Calculated properties

| compound | space group | system | method | result |
|---|---|---|---|---|
| SnSi4 | R3m | +2.4% biaxial strain in the (0001) plane | r²SCAN+SOC | energy relative to the unstrained cell 14.57 meV/atom; mean in-plane stress, positive in tension 4.086 GPa |
| hexagonal ZrNiAl | P-62m, no. 189 | -4.5% (0001) biaxial strain, out-of-plane dimension fixed | PET-MAD-S 1.6 (machine-learned potential) | energy relative to the unstrained cell 58.59 meV/atom; mean in-plane stress, positive in tension -13.89 GPa |
| tetragonal SrPbTi2O6 | P4/mmm, no. 123 | +1.5% (001) biaxial strain, out-of-plane dimension fixed | PET-MAD-S 1.6 (machine-learned potential) | energy relative to the unstrained cell 6.904 meV/atom; mean in-plane stress, positive in tension 5.900 GPa |
| rhombohedral Hf5Al2C3 | R-3m, no. 166 | -1.2% [11-20] uniaxial strain | PBE | energy relative to the unstrained cell 2.181 meV/atom; uniaxial stress, positive in tension -3.655 GPa |
| monoclinic PdNiGeSi | Pm, no. 6 | -3% [100] uniaxial strain | PET-OMat-S (machine-learned potential) | energy relative to the unstrained cell 3.588 meV/atom; uniaxial stress, positive in tension -2.694 GPa |
| BeCl2 | P-3m1 | +1.6% uniaxial strain along [1-100], other dimensions held | PBE+D3(BJ) | energy relative to the unstrained cell 1.445 meV/atom; uniaxial stress, positive in tension 1.605 GPa |
| LiH | Fm-3m | -3.6% biaxial strain in the (111) plane | PBEsol | energy relative to the unstrained cell 7.221 meV/atom; mean in-plane stress, positive in tension -4.377 GPa |
| tetragonal IrAl2 | P4/mmm, no. 123 | biaxially strained by +1% in the (001) plane | MACE-MPA-0 (machine-learned potential) | energy relative to the unstrained cell 3.611 meV/atom; mean in-plane stress, positive in tension 3.335 GPa |
| rhombohedral In4AlP5 | R3m, no. 160 | -2% [0001] uniaxial strain | GFN1-xTB (tight binding) | energy relative to the unstrained cell 2.925 meV/atom; uniaxial stress, positive in tension -1.805 GPa |
| Al3NO3 | R-3m | -1% uniaxial strain along [0001] | PBE | energy relative to the unstrained cell 1.303 meV/atom; uniaxial stress, positive in tension -4.475 GPa |
| monoclinic YScN2 | C2/m, no. 12 | -0.8% [100] uniaxial strain | PBEsol | energy relative to the unstrained cell 0.876 meV/atom; uniaxial stress, positive in tension -2.615 GPa |
| K2NiF4-type barium orthostannate | - | biaxially strained by +1.5% in the (110) plane | rigid-ion Morse (force field) | energy relative to the unstrained cell 4.748 meV/atom; mean in-plane stress, positive in tension 3.003 GPa |
| Mg4SnSiO8 | F-43m | -1.6% biaxial strain in the (001) plane | PBEsol | energy relative to the unstrained cell 4.563 meV/atom; mean in-plane stress, positive in tension -4.293 GPa |
| orthorhombic SnGeO4 | Cmmm, no. 65 | under +2.25% shear between [010] and [001] | PBE | energy relative to the unstrained cell 1.237 meV/atom; shear stress 1.577 GPa |
| Pb2ZrTiO6 | I4/m | +2% biaxial strain in the (110) plane, other dimensions held | PET-OMat-S (machine-learned potential) | energy relative to the unstrained cell 12.13 meV/atom; mean in-plane stress, positive in tension 6.804 GPa |
| orthorhombic B3N2P | Imm2, no. 44 | under +1.5% shear between [001] and [100] | GFN1-xTB (tight binding) | energy relative to the unstrained cell 1.434 meV/atom; shear stress 3.938 GPa |